[r2SCAN+rVV10] CsAgCdCl4 in P21/m: hole mass (along b) = 0.87 m_e
[r2SCAN meta-GGA] CdTcF6 in R-3: hole mass (in the ab plane) = 11 m_e, hole mass (along c) = 6.6 m_e
[r2SCAN+U] ZnMnTi(PO4)3 in Cc: hole mass (at 10° from the normal to the bc plane) = 2.5 m_e, hole mass (along b) = 3.4 m_e, hole mass (at 10° from c) = 4.0 m_e
[r2SCAN+rVV10] C6H9NO6 in Cc: hole mass (at 2° from the normal to the bc plane) = 16 m_e, hole mass (at 2° from c) = 33 m_e, hole mass (along b) = 41 m_e
[r2SCAN+rVV10] ordered Ga0.2Al0.8Sb in Imm2: hole mass (along b) = 0.32 m_e, hole mass (along c) = 0.37 m_e, hole mass (along a) = 0.41 m_e
[r2SCAN+rVV10] KPuCl6 in C2/m: hole mass (at 11° from a) = 3.0 m_e, hole mass (along b) = 3.1 m_e, hole mass (at 11° from the normal to the ab plane) = 4.3 m_e
[r2SCAN+rVV10] RbMgIn2Cl5 in Immm: hole mass (along c) = 0.40 m_e, hole mass (along a) = 3.6 m_e, hole mass (along b) = 5.0 m_e
[r2SCAN+rVV10] ScAlSe3 in Pnma: hole mass (along b) = 0.27 m_e, hole mass (along a) = 8.7 m_e, hole mass (along c) = 28 m_e
[r2SCAN+U] CaVP2O7 in P-1: hole mass (along b) = 35 m_e
[r2SCAN meta-GGA] RbWSbO6 in Ima2: hole mass (along a) = 3.0 m_e, hole mass (along b) = 3.1 m_e, hole mass (along c) = 6.0 m_e
[r2SCAN+rVV10] K2Ce2NpS6 in C2/m: hole mass (along b) = 18 m_e, hole mass (along a) = 18 m_e
[r2SCAN meta-GGA] BaLaMgRuO6 in I-4: hole mass (in the ab plane) = 3.9 m_e, hole mass (along c) = 2.4 m_e
[r2SCAN meta-GGA] Sr2P2S6 in P21/c: hole mass (at 8° from a) = 1.4 m_e, hole mass (at 8° from the normal to the ab plane) = 3.0 m_e, hole mass (along b) = 4.0 m_e
[r2SCAN+rVV10] C24H22Br6N4O2Pt in P-1: hole mass (at 16° from b) = 13 m_e, hole mass (at 23° from the normal to the bc plane) = 14 m_e, hole mass (at 21° from [1−11]) = 41 m_e
[r2SCAN meta-GGA] Tl3AgMg2F9 in C2/m: hole mass (at 10° from [101]) = 0.85 m_e, hole mass (at 24° from c) = 5.4 m_e, hole mass (along b) = 7.5 m_e
[r2SCAN+rVV10] Fr4ICl3 in Cmmm: hole mass (along c) = 1.6 m_e, hole mass (along a) = 9.9 m_e, hole mass (along b) = 41 m_e
[r2SCAN meta-GGA] Li4RuTcO6 in C2: hole mass (along b) = 22 m_e, hole mass (at 12° from the normal to the ab plane) = 29 m_e, hole mass (at 12° from a) = 43 m_e
[r2SCAN+rVV10] C17H13ClN4O in P-1: hole mass (at 3° from [101]) = 2.3 m_e, hole mass (at 7° from [10−1]) = 27 m_e, hole mass (normal to the ac plane) = 44 m_e
[r2SCAN+rVV10] KAgBeBr4 in P21/m: hole mass (along b) = 4.9 m_e, hole mass (at 2° from [101]) = 11 m_e, hole mass (at 15° from [10−1]) = 21 m_e
[r2SCAN+rVV10] Cd2SnCl8 in I-42m: hole mass (in the ab plane) = 2.9 m_e, hole mass (along c) = 7.8 m_e
[r2SCAN meta-GGA] LiPtRhO4 in Imma: hole mass (along a) = 2.9 m_e, hole mass (along c) = 5.3 m_e, hole mass (along b) = 7.1 m_e
[r2SCAN+rVV10] AgTeS in P1: hole mass (at 13° from [101]) = 0.24 m_e, hole mass (at 9° from b) = 0.56 m_e, hole mass (at 24° from the normal to the bc plane) = 2.1 m_e
[r2SCAN meta-GGA] CaMgZn2O4 in I-42m: hole mass (in the ab plane) = 2.6 m_e, hole mass (along c) = 1.9 m_e
[r2SCAN+U] Mn3Fe3Te2O16 in P1: hole mass (along [110]) = 1.7 m_e, hole mass (at 11° from [1−10]) = 19 m_e